Calculated properties

optB88-vdW//rev-vdW-DF2 predicts that the CH2CH2CH2CHCH ring adsorbed on Ir(100) (remark: the same calculation in rev-vdW-DF2 missed its lab check on binding energies) has a harmonic free energy of adsorption at 10 Pa (200 °C) of -0.49 eV, a harmonic free energy of adsorption at 10 Pa (300 °C) of -0.21 eV and a harmonic free energy of adsorption at 10 Pa (400 °C) of 0.06 eV.

RPBE//rev-vdW-DF2 predicts that AlCp adsorbed on Al-terminated Ni2Al3(10-11) (remark: the same calculation in rev-vdW-DF2 missed its lab check on binding energies) has a harmonic free energy of adsorption at 10 Pa (200 °C) of -0.15 eV, a harmonic free energy of adsorption at 10 Pa (300 °C) of 0.09 eV and a harmonic free energy of adsorption at 10 Pa (400 °C) of 0.32 eV.

optB88-vdW//rev-vdW-DF2 gives cyclo[CH2CH2CH2CH2CH2] adsorbed on a Si/Ti-terminated C54-TiSi2(131) slab (axes a < b < c) (remark: the same calculation in rev-vdW-DF2 missed its lab check on binding energies) a harmonic free energy of adsorption at 10 Pa (200 °C) of 0.42 eV, a harmonic free energy of adsorption at 10 Pa (300 °C) of 0.68 eV and a harmonic free energy of adsorption at 10 Pa (400 °C) of 0.93 eV.

rev-vdW-DF2 predicts that Mo(C6H6)2 adsorbed on Si-terminated hexagonal MoSi2(10-11) (remark: this method missed its lab check on binding energies) has a harmonic free energy of adsorption at 10 Pa (200 °C) of 0.08 eV.